Simulation summary

- ZnAl2SnN4 (I-42m): r2SCAN atomic volume 11.8 Å³/atom
- orthorhombic LiCuAlGaSe$_4$ (#39): PBEsol atomic volume 22.1 Å³/atom
- orthorhombic zinc gallium fluoride (ZnGaF$_5$) (#71), +3% uniaxial strain parallel to [100]: r2SCAN atomic volume 12.7 Å³/atom
- rhombohedral nickel silver copper antimonide (Ni$_3$AgCu$_2$Sb$_2$) (#160): MACE-MPA-0 (machine-learned potential) atomic volume 14.8 Å³/atom
- triclinic zirconium titanium nitride (Zr$_3$Ti$_3$N) (#1), 3 GPa: r2SCAN atomic volume 17.7 Å³/atom
- tetragonal lanthanum cobalt boride (LaCo$_2$B$_2$) (#139): PBEsol atomic volume 12.9 Å³/atom
- monoclinic copper zirconium telluride (Cu$_2$ZrTe$_3$) (#11): optPBE-vdW atomic volume 27.2 Å³/atom
- ReIr3 (P63/mmc): HSE06 atomic volume 14.0 Å³/atom